β-Si3N4(0001) with a mixed termination of 6.0 NH and 6.0 F per nm², etch step (*N)2(*NH)SiF + HF(g) + NH3(g) → (*N)2SiF2···*NH2 + NH3(g) (HF adding across the Si-N back bond (to *NH), with NH3 as the proton's relay), 1.50 nm² cell; RPBE//r2SCAN+rVV10 (remark: r2SCAN+rVV10 missed its lab check on barriers); forward barrier from the adsorbed state 1.63 eV; ETS (relative to separated reactants) 1.08 eV; reverse barrier from the adsorbed products 0.40 eV; overall Ea (max. rise from any state to a later one, incl. desorption) 1.63 eV
reaction Ni(CH2CHCH2)(Cp)* + H* → Ni(Cp)* + CH3CHCH2* on Ni-terminated δ-Ni2Si(100) (axes b < a < c); optB88-vdW//rev-vdW-DF2 (remark: this method puts whole depositions too far uphill); reaction energy at infinite separation of the adsorbed species -0.79 eV
atomic O adsorbed on Al-terminated θ-CuAl2(001); rev-vdW-DF2; q_Bader(ads) -1.77 e; Δφ on adsorption at 1.46 nm² per adsorbate -0.01 eV; top harmonic vibrational frequency of the adsorbed species 463 cm-1
gaseous Si(NH2)3, name: triamidosilicon; ωB97M-V//ωB97X-D3(BJ); proportion of Si 3p character in the extra electron's orbital in the optimised anion structure 42 %; proportion of Si 3s character in the extra electron's orbital in the optimised anion structure 24 %; proportion of N 2p character in the extra electron's orbital in the optimised anion structure 17 %; proportion of H 1s character in the extra electron's orbital in the optimised anion structure 7 %; excess-electron orbital weight outside the occupied free-atom shells (relaxed anion) 6 %; rms radius of the added electron's orbital at the anion equilibrium geometry 2.0 Å